First-principles data

Task: estimate the r2SCAN result for tantalum rhodium hydride (Ta2RhH2) in I4/mmm.
Answer: density 14.34 g/cm³, energy above competing phases -4 meV/atom, cohesive energy 5.53 eV/atom and states at Fermi level 0.27 per eV per atom

Task: estimate the r²SCAN, against HSE06's band edges result for interstitial Na in Hf2ON2 in P1.
Answer: defect's donor level, below the conduction-band bottom 0.28 eV, defect's acceptor level, above the valence-band top 2.80 eV and defect's deepest level, from the nearer band edge 0.28 eV

Q: What does r2SCAN give for a (10-11)-oriented phi-Al10Mn3 surface?
A: The surface energy is 1.5 J/m2.

Task: estimate the r2SCAN result for the (312) surface of Fe4Ir in I4/m.
Answer: work function 4.3 eV

Task: estimate the r2SCAN result for a (010)-oriented As3Ga5Te3 surface in Pmm2 (remark: on the GaTe side of (010), next to Ga).
Answer: barrier to splitting adsorbed CH4 in r2SCAN 1.67 eV, barrier to splitting gaseous CH4 in r2SCAN 1.568 eV and transition-state energy for splitting CH4 in r2SCAN 1.57 eV

Task: estimate the r2SCAN result for tantalum telluride (Ta3Te4) in P63/m.
Answer: volume 26 Å³/atom

Q: What does r²SCAN+rVV10, against HSE06's band edges give for Sb on Sc's site in ScSbS3 in Pnma?
A: The defect's donor level, below the conduction-band bottom is 1.45 eV and the defect's deepest level, from the nearer band edge is 0.67 eV.

Task: estimate the RPBE result for a (110)-oriented intermetallic ZrPd4Au4 surface in I4/mmm.
Answer: adsorption energy of H by RPBE 0.07 eV, adsorption energy of S by RPBE -0.47 eV and adsorption energy of H less that of S by RPBE 0.54 eV

Task: estimate the r2SCAN result for Ho5Os2Te2 in Cmce.
Answer: shear modulus 28 GPa and Young's modulus 75 GPa

Q: What does the study of doping limits (r²SCAN+rVV10, against HSE06's band edges) give for Mg2ZnTe3 in Cc?
A: The n-type doping limit below the conduction-band bottom is 0.46 eV, the p-type doping limit above the valence-band top is 0.06 eV and the higher doping limit is 0.46 eV.

Task: estimate the r2SCAN result for a (10-17)-oriented intermetallic Fe4CoGa2 surface in R-3m.
Answer: surface energy 1.9 J/m2

Q: What does r2SCAN give for lead indium oxide (PbIn2O5) in Cmcm?
A: The density is 7.17 g/cm³, the energy above competing phases is 43 meV/atom and the cohesive energy is 4.18 eV/atom.